Calculated properties

At the HSE06 level, V_Ga + H near the SiO₂/GaN interface (polar faces) (3.3 Å from the SiO₂/Ga-face GaN(0001) interface (interface 1), on the GaN side) (remark: one site in one model) shows a net spin magnetic moment in charge state -1 of 1 μ_B, a shortest bond length of the H atom, to N, charge state -1 of 1.025 Å, an IAO charge of the H atom, charge state -1 of 0.32 e and a largest Hirshfeld atomic magnetic moment, on N, in charge state -1 of 0.75 μ_B.

At the HSE06 level, the O_Te + O_Te defect pair, side by side in one Te plane, in free-standing 1L 2H-MoTe₂ (remark: may be a broken-symmetry spin state; such sites, shapes and spins missed their lab check) shows a M_tot (spin only, q = -1) of 1 μ_B.

At the HSE06 level, a regular Si-Si bond with added H near the interface of SiO2 on relaxed Si0.5Ge0.5(001) (0.7 Å into the Si0.5Ge0.5 from interface 2) (remark: one site in one model) shows a net spin magnetic moment in charge state 0 of 1 μ_B, a shortest bond length of the H atom, to Si, charge state 0 of 1.498 Å, an IAO charge of the H atom, charge state 0 of -0.15 e and a largest Hirshfeld atomic magnetic moment, on Si, in charge state 0 of 0.50 μ_B.

At the rev-vdW-DF2 on r²SCAN+rVV10 geometries level, one N atom on free-standing monolayer 1H-MoS₂ with O in place of one S of the upper face (where it settles when brought in from above) shows a M_tot (spin) of 1 μ_B.

At the HSE06 level, an H interstitial near the interface of fully strained Al₀.₂₅Ga₀.₇₅As on GaAs(001) (depth 0.1 Å in GaAs from interface 1, 1 As + 1 Ga neighbours for q = +1, 1 Ga for q = -1) (remark: one site in one model) shows a net spin magnetic moment in charge state +1 of 0.00 μ_B, a shortest bond length of the H atom, to As, charge state +1 of 1.527 Å and an IAO charge of the H atom, charge state +1 of -0.05 e.

At the HSE06 level, interstitial oxygen near the interface between amorphous HfO₂ and the underlying amorphous InGa₃Zn₂O₈ (0.1 Å from interface 2 inside amorphous HfO₂, coordinated by 1 Hf + 2 O in the +2 charge state and by 2 Hf + 1 In in the -2 state) (remark: one site in one model) shows a net spin magnetic moment in charge state +2 of 0.00 μ_B, a shortest bond distance from the O atom, to a neighboring O, charge state +2 of 1.399 Å and an IAO charge of the O atom, charge state +2 of 0.00 e.

At the HSE06 level, interstitial Zn near the interface of a-SiO₂ on a-InGaZnO₄ (interface model 2) (depth of 0.7 Å in amorphous SiO₂ from interface 1, 4 O neighbor(s) in charge state +2, 4 O neighbor(s) in charge state 0) (remark: one site in one model) shows a net spin magnetic moment in charge state +1 of 1 μ_B, a shortest bond length of the Zn atom, to O, charge state +1 of 1.991 Å, an IAO charge of the Zn atom, charge state +1 of 1.55 e and a largest Hirshfeld atomic magnetic moment, on In, in charge state +1 of 0.47 μ_B.

According to HSE06, the V_O + 2H defect close to the orthorhombic Hf₀.₅Zr₀.₅O₂(100)/amorphous SiO₂ interface (orthorhombic Hf₀.₅Zr₀.₅O₂ side, distance to interface 1 = 5.9 Å) (remark: one site in one model) has a net spin magnetic moment in charge state -4 of 0.00 μ_B.

At the HSE06 level, a Ge vacancy with added H near the interface of pseudomorphic Si0.5Ge0.5 on Si(001) (located in Si₀.₅Ge₀.₅, interface 1 at a distance of 3.5 Å) (remark: one site in one model) shows a net spin magnetic moment in charge state -1 of 0.00 μ_B, a shortest bond length of the H atom, to Si, charge state -1 of 1.485 Å and an IAO charge of the H atom, charge state -1 of -0.08 e.

At the HSE06 level, near-interfacial V_O defect with one N atom added, a-Al₂O₃ on a-InGa₃Zn₂O₈ (depth in a-InGa₃Zn₂O₈ = 0.8 Å, relative to interface 2) (remark: one site in one model; the passivant doesn't stay bonded at the defect) shows a net spin magnetic moment in charge state +5 of 0.00 μ_B, a shortest bond length of the N atom, to O, charge state +5 of 1.224 Å and an IAO charge of the N atom, charge state +5 of 0.38 e.

According to HSE06, an Se atom taking the place of an N dangling-bond atom backed by two Si and one Ga, near the interface of Si₃N₄ deposited on polar-face Al₀.₂₅Ga₀.₇₅N (1.4 Å into amorphous Si₃N₄ from interface 1 (metal-polar Al₀.₂₅Ga₀.₇₅N(0001)/Si₃N₄)) (remark: one site in one model) has a net spin magnetic moment in charge state 0 of 0.00 μ_B, a shortest bond length of the Se atom, to Si, charge state 0 of 2.294 Å and an IAO charge of the Se atom, charge state 0 of -0.10 e.

According to HSE06, a near-interface indium vacancy at the Al₂O₃/In₀.₅Ga₀.₅As(001) interface with cation termination (3.3 Å into the In0.5Ga0.5As from interface 2, the lower cation-terminated (001) face of In0.5Ga0.5As against Al2O3, at a site bonded to 4 As) (remark: one site in one model; the defect moves or rebonds away from this site) has a net spin magnetic moment in charge state 0 of 1 μ_B, a shortest distance between As atoms on opposite sides of the vacancy, charge state 0 of 3.83 Å and a largest Hirshfeld atomic magnetic moment, on As, in charge state 0 of 0.63 μ_B.

According to HSE06, interstitial C near the interface of nitrided SiO2 on the polar faces of 4H-SiC (5.4 Å into the 4H-SiC from interface 2, the C face, (000-1), of 4H-SiC against nitrided SiO2, bonded to 1 C + 2 Si at charge +2, bonded to 4 Si at charge -2) (remark: one site in one model) has a net spin magnetic moment in charge state -1 of 1 μ_B, a shortest bond distance from the C atom, to a neighboring C, charge state -1 of 1.406 Å, an IAO charge of the C atom, charge state -1 of -0.68 e and a largest Hirshfeld atomic magnetic moment, on C, in charge state -1 of 0.41 μ_B.

At the HSE06 level, C on O's site with added H near the interface of amorphous Al2O3 on β-Ga2O3(-201) (β-Ga₂O₃, d = 0.8 Å from interface 1) (remark: one site in one model; the passivant doesn't stay bonded at the defect; the defect moves or rebonds away from this site) shows a net spin magnetic moment in charge state +7 of 0.00 μ_B.

According to HSE06, Al-for-Ga substitution near the interface of pseudomorphic Al₀.₂₅Ga₀.₇₅N on GaN(0001) (1.6 Å deep in GaN from interface 2, the N-polar (0001̄) face of GaN in contact with Al₀.₂₅Ga₀.₇₅N, 4-fold N coordinated) (remark: one site in one model) has a net spin magnetic moment in charge state 0 of 0.00 μ_B, a shortest bond length of the Al atom, to N, charge state 0 of 1.895 Å and an IAO charge of the Al atom, charge state 0 of 1.08 e.

According to HSE06, interstitial O near the interface of monoclinic ZrO2(001) on amorphous SiO2 (2.4 Å into the monoclinic ZrO2 from interface 1, bonded to 1 O at charge +2, bonded to 1 Si + 1 Zr at charge -2) (remark: one site in one model; the defect moves or rebonds away from this site) has a net spin magnetic moment in charge state -2 of 0.00 μ_B, a shortest bond length of the O atom, to Si, charge state -2 of 1.578 Å and an IAO charge of the O atom, charge state -2 of -0.88 e.

At the HSE06 level, V_As near the interface of coherently strained In₀.₅Ga₀.₅P on GaAs(001) (2.1 Å into the GaAs from interface 1, site bonded to 4 Ga) (remark: one site in one model) shows a net spin magnetic moment in charge state 0 of 1 μ_B, a shortest distance between Ga atoms on opposite sides of the vacancy, charge state 0 of 2.89 Å and a largest Hirshfeld atomic magnetic moment, on Ga, in charge state 0 of 0.36 μ_B.

At the HSE06 level, the oxygen vacancy with an added hydrogen atom near the interface of Al₂O₃ deposited on GaN(0001) (interface 1, GaN (0001) (Ga face)/amorphous Al₂O₃, d = 2.7 Å into the Al₂O₃) (remark: one site in one model) shows a net spin magnetic moment in charge state +1 of 0.00 μ_B, a shortest bond length of the H atom, to Al, charge state +1 of 1.654 Å and an IAO charge of the H atom, charge state +1 of -0.25 e.

At the rev-vdW-DF2 on r²SCAN+rVV10 geometries level, one Se atom on free-standing graphene with a trivacancy (at the top of the permeation barrier) (remark: bonds of the sheet break open) shows a M_tot (spin) of 1.94 μ_B.

According to HSE06, a vacancy on the Si site near the interface of HfO₂/SiO₂ on Si₀.₇₅Ge₀.₂₅(001) pseudomorphic to Si (7.3 Å from interface 4 toward the Si₀.₇₅Ge₀.₂₅ bulk, bottom (001) Si₀.₇₅Ge₀.₂₅/SiO₂ boundary, bonds to 1 Ge + 3 Si) (remark: one site in one model) has a net spin magnetic moment in charge state -2 of 0.00 μ_B and a min. Si-Ge distance across vacancy (charge state -2) of 2.64 Å.

According to HSE06, an O vacancy with added N near the Al₂O₃/Ge(001) interface (located 0.4 Å into the amorphous Al₂O₃ film from interface 1, the upper (001) germanium surface) (remark: one site in one model) has a net spin magnetic moment in charge state -1 of 0.00 μ_B, a shortest bond length of the N atom, to Ge, charge state -1 of 1.829 Å and an IAO charge of the N atom, charge state -1 of -0.97 e.

According to HSE06, an O vacancy near the interface of amorphous ZrO2 on amorphous Al2O3 (0.1 Å into the amorphous Al2O3 from interface 1, at a site bonded to 2 Al + 1 Zr) (remark: one site in one model) has a net spin magnetic moment in charge state -1 of 1 μ_B, a shortest distance between Al atoms on opposite sides of the vacancy, charge state -1 of 2.57 Å and a largest Hirshfeld atomic magnetic moment, on Zr, in charge state -1 of 0.44 μ_B.

At the HSE06 level, a Si vacancy decorated with 3 H atoms near the interface of Si₂N₂O on Si(001) (depth in Si = 3.5 Å, relative to interface 1) (remark: one site in one model; a broken-symmetry spin state) shows a net spin magnetic moment in charge state +1 of 0.00 μ_B and a largest Hirshfeld atomic magnetic moment, on Si, in charge state +1 of -0.52 μ_B.

According to HSE06, P on Si's site with added H near the interface of HfO2/SiO2 on Si(001) (d = 2.1 Å into Si, interface 1: upper Si(001)/SiO₂) (remark: one site in one model) has a net spin magnetic moment in charge state 0 of 0.00 μ_B.

According to HSE06, interstitial oxygen near the interface between amorphous Al₂O₃ and the underlying amorphous In₃GaZn₂O₈ (1.4 Å from interface 2 inside amorphous Al₂O₃, coordinated by 1 Al + 2 O in the +2 charge state and by 3 Al + 1 In in the -2 state) (remark: one site in one model) has a net spin magnetic moment in charge state -1 of 1 μ_B, a shortest bond length of the O atom, to Al, charge state -1 of 1.847 Å, an IAO charge of the O atom, charge state -1 of -0.84 e and a largest Hirshfeld atomic magnetic moment, on O, in charge state -1 of 0.71 μ_B.

At the HSE06 level, C_O with added H near the a-Al₂O₃/a-InGaZn₄O₇ interface (depth in a-Al₂O₃ = 0.3 Å, relative to interface 1) (remark: one site in one model) shows a net spin magnetic moment in charge state +2 of 1 μ_B and a largest Hirshfeld atomic magnetic moment, on C, in charge state +2 of 0.45 μ_B.

According to HSE06, interstitial H near the interface of SiO2 on Si0.75Ge0.25(110) strained to Si (0.4 Å into the amorphous SiO2 from interface 1, bonded to 1 Si at charge +1, bonded to 1 Si at charge -1) (remark: one site in one model) has a net spin magnetic moment in charge state +1 of 0.00 μ_B, a shortest bond length of the H atom, to Si, charge state +1 of 1.473 Å and an IAO charge of the H atom, charge state +1 of -0.09 e.

According to HSE06, the P_Ge–H complex near the Ge(001)/GeO₂ interface (depth in Ge = 3.6 Å, relative to interface 1) (remark: one site in one model; the passivant doesn't stay bonded at the defect) has a net spin magnetic moment in charge state -2 of 0.00 μ_B.

At the HSE06 level, an O vacancy with added F near the interface of monoclinic HfO2(001) on amorphous SiO2 (0.6 Å into the amorphous SiO2 from interface 1) (remark: one site in one model) shows a net spin magnetic moment in charge state +1 of 0.00 μ_B, a shortest bond length of the F atom, to Si, charge state +1 of 1.854 Å and an IAO charge of the F atom, charge state +1 of -0.49 e.

According to HSE06, a V_N–2H complex near the Si₃N₄/Si(001) interface (depth in a-Si₃N₄ = 2.1 Å, relative to interface 1) (remark: one site in one model; the passivant doesn't stay bonded at the defect) has a net spin magnetic moment in charge state +2 of 1 μ_B and a largest Hirshfeld atomic magnetic moment, on Si, in charge state +2 of 0.48 μ_B.

According to HSE06, an O vacancy with added H and OH near the interface of SiO2 on Si(001) (model 2) (depth in Si = 0.8 Å, relative to interface 1) (remark: one site in one model) has a net spin magnetic moment in charge state +1 of 1 μ_B and a largest Hirshfeld atomic magnetic moment, on Si, in charge state +1 of 0.31 μ_B.

At the HSE06-D3(BJ) on r²SCAN+rVV10 geometries level, one Se atom on free-standing monolayer 1H-WSe2 with two Se vacancies, one in each face and as close as they can be (at the top of the permeation barrier) (remark: bonds of the sheet break open; changing places with one of the sheet's atoms may be far easier) shows a M_tot (spin) of 2 μ_B, a largest antiparallel local magnetic moment (magnitude, within the PAW sphere) of 0.09 μ_B, a maximum atomic magnetic moment, absolute value integrated over the PAW sphere of 0.59 μ_B and a calculated Γ-point energy gap E_g in a supercell with 79 sheet atoms of 1.36 eV.